Calculated properties

Crystal  System  Theory  Remark  Result
clean monoclinic ZrO2(-111) surface  O atom (in C3H5O2; bonded to C, and to Zr of the surface; one of 2 alike) of reacted EtCOOH (split into C3H5O2 (on Zr) and H (on O)), at a coverage of 0.75/nm²  r2SCAN on r2SCAN+rVV10 geometries  other products may be lower  ground-state QTAIM charge of O -1.25 e; Bader charge of O with the core hole (hole charge included) -0.73 e; Bader electrons gained by the adsorbate upon core-hole creation (overestimates the charge transfer) 0.21; range (max − min) of O 1s shifts over like atoms in the initial-state approximation 0.20 eV
clean α-Al2O3(0001)  O atom (in C11H10Co2O5; bonded to C; one of 5 alike) of the adsorbed product of the step CCTBA → CO* + C11H10Co2O5* (CCTBA dissociates at its Co-C bond), at a coverage of 0.73/nm²  r2SCAN on r2SCAN+rVV10 geometries  the product may have lower forms; less sure, as electrons probably drifted into a level that the hole pulls down  Bader charge of O with the core hole (hole charge included) -0.69 e; Bader electrons gained by the adsorbate upon core-hole creation (overestimates the charge transfer) 0.15